| compound | symmetry | method | result |
|---|---|---|---|
| MnZnO$_2$ | I$\bar{4}$2d, No. 122 | r2SCAN+U | ΔE$_f$ -1.82 eV/atom |
| Er$_2$ZnS$_2$O$_{14}$Te$_2$ | P$\bar{1}$, No. 2 | DFT (r2SCAN) | 11 component of the elastic stiffness tensor in Voigt notation 117 GPa; 12 component of the elastic stiffness tensor in Voigt notation 22.8 GPa; 13 component of the elastic stiffness tensor in Voigt notation 39.0 GPa; 22 component of the elastic stiffness tensor in Voigt notation 110 GPa; 23 component of the elastic stiffness tensor in Voigt notation 37.7 GPa; 33 component of the elastic stiffness tensor in Voigt notation 84.3 GPa |